free-standing Hf0.5Zr0.5O2 slab (parent phase: monoclinic P21/c, orientation: (-111), cation layers: 5), hafnium and zirconium occupying alternate planes, 6 H2O added to each face of the 44 Å² cell by LDA on r²SCAN+rVV10 geometries (remark: not checked against measurements) => energy above the monoclinic bulk (space group P21/c), with H2O referenced to the free molecule at 0 K -436.1 meV per cation
a free-standing (101) film of 8 cation layers cut from non-polar orthorhombic (Pbcn) ZrO2, indexed on a 5.0 × 5.6 × 5.2 Å cell, with 2 H2O taken up on each face per 41 Å² cell by PBEsol on r²SCAN+rVV10 geometries (remark: not checked against measurements; the Pbcn crystal isn't quite a minimum; it may have no barrier to the lower form; only metastable) => energy above the monoclinic bulk (space group P21/c), with H2O referenced to the free molecule at 0 K 206.4 meV per cation
Pbcn HfO2 (110) slab in vacuum (4 cation layers), Miller indices referred to a 4.9 × 5.7 × 5.2 Å cell, 2 H2O adsorbed per 39 Å² surface cell on each side by PBEsol on r²SCAN+rVV10 geometries (remark: not checked against measurements) => energy above the monoclinic bulk (space group P21/c), with H2O referenced to the free molecule at 0 K 112.2 meV per cation, parent-crystal ΔE vs. bulk monoclinic (P21/c) 133.1 meV per cation